First-principles data

YMg2Pt in Cmcm by the Boltzmann equation for a metal (on r2SCAN's electron-phonon coupling, with PBEsol's spin-orbit correction) => mean free path of electrons at 300 K in r2SCAN, with any correction for spin-orbit coupling 6.5 nm, phonon-limited resistivity at 300 K 36.75 μΩ cm, resistivity at 300 K of a square wire 8 nm wide in r2SCAN, with any correction for spin-orbit coupling 35.5 μΩ cm, Drude lifetime of the electrons at 300 K in r2SCAN, with any correction for spin-orbit coupling 12.7 fs, ratio of the highest to the lowest resistivity by direction in r2SCAN, with any correction for spin-orbit coupling 3.02, phonon-limited resistivity at 300 K along the best direction in r2SCAN, with any correction for spin-orbit coupling 22.68 μΩ cm
W7Cr in R-3m, No. 166 by the Boltzmann equation for a metal (on r2SCAN's electron-phonon coupling, with PBEsol's spin-orbit correction) => mean free path of electrons at 300 K in r2SCAN, with any correction for spin-orbit coupling 15.2 nm, phonon-limited resistivity at 300 K in r2SCAN, with any correction for spin-orbit coupling 8.47 μΩ cm, resistivity at 300 K of a square wire 8 nm wide in r2SCAN, with any correction for spin-orbit coupling 16.1 μΩ cm, Drude lifetime of the electrons at 300 K in r2SCAN, with any correction for spin-orbit coupling 17.0 fs, ratio of the highest to the lowest resistivity by direction 1.03, phonon-limited resistivity at 300 K along the best direction 8.40 μΩ cm